{"formula": "AuSn3Sb2", "sg": "#139", "case": "Ge atom occupying a Sn lattice site (next to 4 Au and 2 Sb), 1 of 15 replaced", "xc": "DFT-PBEsol", "substitution energy [eV]": 0.7}
{"formula": "Y2ScAlN4", "sg": "#12", "case": "Hf atom occupying an Y lattice site, 1 of 8 replaced", "xc": "r2SCAN+SOC", "substitution energy [eV]": -0.7}
{"formula": "RbH2OF", "sg": "#62", "case": "Br atom occupying a F lattice site, 1 of 8 replaced", "xc": "DFT-PBEsol", "substitution energy [eV]": 2.4}
{"formula": "Ba3BiO", "sg": "#166", "case": "Sb atom occupying a Bi lattice site, 1 of 7 replaced", "xc": "optPBE-vdW", "remark": "doubtful: it includes the strain energy of another functional's geometry", "substitution energy [eV]": -0.2}
{"formula": "ZrTe3", "sg": "#11", "case": "Hf atom occupying a Zr lattice site, 1 of 8 replaced", "xc": "optB88-vdW", "remark": "doubtful: it includes the strain energy of another functional's geometry", "substitution energy [eV]": 0.4}
{"formula": "GdInO3", "sg": "P63cm", "case": "Mn substituting for In, 1 in 6", "xc": "OFR2", "remark": "doubtful: it includes the strain energy of another functional's geometry", "substitution energy [eV]": -0.4}
{"formula": "PdSi3P2", "sg": "P1", "case": "Ge substituting for Si (site 6 of 6), 1 in 18", "xc": "PET-MAD-S 1.6 (machine-learned potential)", "substitution energy [eV]": 0.3}
{"formula": "In5PAs3Sb", "sg": "#5", "case": "Ge atom occupying an As lattice site (site 2 of 3), 1 of 9 replaced", "xc": "r2SCAN+SOC", "remark": "doubtful: it includes the strain energy of another functional's geometry", "substitution energy [eV]": 1.4}
{"formula": "Ga4Al3As4Sb3", "sg": "#1", "case": "Ge atom occupying an As lattice site (site 3 of 4), 1 of 8 replaced", "xc": "DFT-PBEsol", "substitution energy [eV]": 1.0}
{"formula": "chalcopyrite ZnSnAs2", "sg": "#122", "case": "Pb atom occupying a Sn lattice site, 1 of 8 replaced", "xc": "DFT-PBEsol", "substitution energy [eV]": 0.7}
{"formula": "Cu2ZnSnO4", "sg": "Pmm2", "case": "Al substituting for Zn, 1 in 4", "xc": "r2SCAN+D3(BJ)", "remark": "doubtful", "substitution energy [eV]": -3.1}
{"formula": "Fr2ScTlBr6", "sg": "Fm-3m", "case": "I substituting for Br, 1 in 24", "xc": "DFT-r2SCAN", "substitution energy [eV]": 0.7}
{"formula": "A15 Nb3Al", "sg": "Pm-3n", "case": "Cu substituting for Nb, 1 in 24", "xc": "DFT-r2SCAN", "substitution energy [eV]": 0.3}
{"formula": "ZrP2S6", "sg": "#84", "case": "C atom occupying a P lattice site, 1 of 8 replaced", "xc": "BLYP", "remark": "doubtful: it includes the strain energy of another functional's geometry", "substitution energy [eV]": 2.4}
{"formula": "CaRh6As4", "sg": "#187", "case": "Bi atom occupying an As lattice site (9-fold site), 1 of 12 replaced", "xc": "DFT-PBEsol", "substitution energy [eV]": 2.1}
{"formula": "Ti2Hf2MoC5", "sg": "#166", "case": "vanadium atom occupying a Hf lattice site, 1 of 8 replaced", "xc": "PET-MAD-S 1.6 (machine-learned potential)", "substitution energy [eV]": 1.2}